Calculated properties

| formula | case | method | remark | overall reaction energy per atom removed [eV] |
|---|---|---|---|---|
| CuBr(110) | reaction Cu* + Br* + PMe3(g) → Cu vacancy + CuBr(PMe3)(g) at a top Cu atom (originally bonded to 3 Br), 1.78 nm² cell | rev-vdW-DF2//r2SCAN+rVV10 | not checked against measurements; the whole slab distorted, so it may not be the real surface | 0.16 |